Simulation summary

TaAg₃ (I4/mmm, No. 139) (no spin) was studied in r²SCAN, where its computed band-gap energy equals 0.00 eV.
Ba₂V₃O₉ (P2₁, No. 4) was studied in r2SCAN+U, where its computed direct band gap equals 1.71 eV.
Mn₂In₂O₇ (Fd-3m, No. 227) was studied in r2SCAN+U, where its highest magnetic moment on any atom equals 2.68 μB, its saturation magnetic polarisation J_s equals 0.61 T and its magnetic energy difference ΔE = E_other − E_FM (lowest-energy other order) equals 13 meV per magnetic atom.
Within r2SCAN0, MgZrO3 (R3c) is found to have a computed band-gap energy of 7.69 eV.